{"formula": "L12 TaCo3", "sg": "#221", "xc": "GGA-PBE", "lowest zone-center optical phonon frequency (negative if imaginary) [cm⁻¹]": 165.8}
{"formula": "Pt2Ni2SiGe3", "sg": "Pm", "case": "+1% uniaxial strain along [001], other dimensions held", "xc": "RPBE", "N(E) within ~0.2 eV of E_F [states/eV per atom]": 0.369}